First-principles data

Compound; Symmetry; Functional; Formation energy [eV per atom]
CaBi₂; Cmcm, #63; PBEsol; -0.60
Ca₄Au₅Ge₃; P6̄m2, #187; r2SCAN; -0.75
V₂InC; P6₃/mmc, #194; r2SCAN; -0.44
Sc₂HfS₄; Cmmm, #65; r2SCAN; -2.05
Ta6C3N; R3; r2SCAN; -0.76
Zr₅Sn₃B; P6₃/mcm, #193; r2SCAN; -0.74
LiSrSb; Pnma; r²SCAN+rVV10; -1.14
Cs₂LiLa(BO₃)₂; Pbcm, #57; r2SCAN; -2.72
Sc₃V₂Si₃; P6₃/mcm, #193; r2SCAN; -0.72
VFeCoGa; F4̄3m, #216; r2SCAN; -0.24
LiSc2O3; Immm; r2SCAN; -3.20
CaZn₄Te₅; I4̄m2, #119; r²SCAN+rVV10; -0.71
UNi₄Pt; F4̄3m, #216; r2SCAN; -0.40
Sb₃Te₂; R3̄m, #166; r2SCAN; -0.04
Ba₂Mg₃H₁₀; C2/m, #12; r2SCAN; -0.47
KAgO; I4/mmm; HSE06; -0.77